Calculations on Na3Tl2US6 (space group C2/m) with r2SCAN yield a minimum U–S interatomic distance of 2.58 Å, a minimum Na–S interatomic distance of 2.83 Å and a minimum Tl–S interatomic distance of 2.94 Å.

Calculations on Fe5Cr(PO4)6 (space group R3) with HSE06 yield a computed minimum direct band gap of 2.51 eV.